compound & method & remark & diffusion barrier of the Pt_RuV_Ru pair along [11̄00] [eV] & diffusion barrier of the Pt_RuV_Ru pair along [112̄6̄] [eV] \\
\hline
Pt migration along the hcp Ru (112̄1)[11̄00] symmetric tilt GB & RPBE & the same calculation in r2SCAN missed its lab check & 1.43 & 1.43 \\